First-principles data

Formula	System	Method	Remark	E_mix (reference: BiSb3Te6 and BiSb3Se6 sheets of the same type) [meV/atom]
BiSb3Te5Se	nanosheet	PBEsol+D3(BJ)	doubtful: it includes the strain energy of another functional's geometry	12.68